First-principles data

Task: estimate the PBEsol result for a neutral tungsten vacancy (6-fold site) in CuGaW2O8 (space group P2, No. 3) (24-atom cell).
Answer: net spin moment of the cell 2 μB and largest spin moment on one atom 0.389 μB